GaN, -2.25% equibiaxial strain in (0001)
functional: DFT (PBEsol)
elastic Debye temperature: 616.8 K
experiment: unstrained GaN (P63mc): Debye temperature 608 K

SnSi3 (space group Fmm2, orthorhombic)
functional: DFT (PBEsol)
elastic Debye temperature: 361.5 K

TaPt2Al (space group P4/mmm)
functional: DFT (PBEsol)
elastic Debye temperature: 275.4 K

ZrHfN2 (space group P4/mmm, tetragonal)
functional: DFT (r2SCAN)
elastic Debye temperature: 570.8 K

AlInPAs (space group P3m1, trigonal)
functional: DFT (PBEsol)
elastic Debye temperature: 325.7 K

YLiTe2 (space group R-3m, rhombohedral)
functional: DFT (PBEsol)
elastic Debye temperature: 223.9 K

Sn2CuAg (space group P-3m1, trigonal)
functional: DFT (PBEsol)
elastic Debye temperature: 233.3 K

ScInN2 (space group P-4m2, tetragonal)
functional: DFT (LDA)
elastic Debye temperature: 397.2 K

rutile-type SiO2
functional: DFT (PBEsol)
elastic Debye temperature: 1166 K
experiment: Debye temperature 1152 K (stishovite, 298 K)

RbCl (space group R-3m, rhombohedral)
functional: PET-OMAD-S (machine-learned potential)
elastic Debye temperature: 195.4 K
experiment: RbCl (Fm-3m): Debye temperature 162 K (298 K, from elastic constants, from room-temperature elastic constants)

VMoC (space group P3m1, trigonal), at the lattice parameters of TaVC
functional: DFT (PBEsol)
elastic Debye temperature: 603.2 K

NbRuAl2 (space group I-4m2)
functional: DFT (PBEsol)
elastic Debye temperature: 386.2 K

Mg3Li5 (space group Cmmm, orthorhombic)
functional: MEAM (force field)
elastic Debye temperature: 383.8 K

PbBa3Se4 (space group Pm-3m, cubic)
functional: PET-OMAD-S (machine-learned potential)
elastic Debye temperature: 193.9 K

ZnCdSe2 (space group P-4m2, tetragonal)
functional: DFT (PBEsol)
elastic Debye temperature: 220.2 K

GaSc3N4 (space group Cm, monoclinic)
functional: DFT (PBEsol)
elastic Debye temperature: 550.9 K

InB2N3 (space group P3m1, trigonal)
functional: DFT (LDA)
elastic Debye temperature: 744.7 K

Au
functional: BLYP
elastic Debye temperature: 81.06 K
experiment: Debye temperature 165 K (fcc)

TiAgCuRu (space group P4mm)
functional: DFT (PBEsol)
elastic Debye temperature: 357.5 K

AlCuAgTa (space group P4mm, tetragonal)
functional: DFT (PBEsol)
elastic Debye temperature: 348.9 K

B2 PdCa
functional: DFT (r2SCAN)
elastic Debye temperature: 235.7 K

Ag2CoTi (space group P4mm, tetragonal)
functional: DFT (PBEsol)
elastic Debye temperature: 280.8 K

AgRb3Cl4 (space group Pm-3m, cubic)
functional: PET-OMAD-S (machine-learned potential)
elastic Debye temperature: 177.2 K

hexagonal close-packed Li
functional: DFT (r2SCAN)
elastic Debye temperature: 380.4 K
experiment: Debye temperature 355 K (hcp, calorimetric)